An ultrathin sheet of PbZrS₂F₂ (P4mm, #99) (2 layers) was studied in MACE-MPA-0+D3(BJ) (machine-learned potential), where its cleavage energy Ecl equals 1.12 J/m².